First-principles data

When orthorhombic La2Zn2Si3 (Cmcm, no. 63) is calculated with DFT (r2SCAN), the density is 5.68 g/cm³.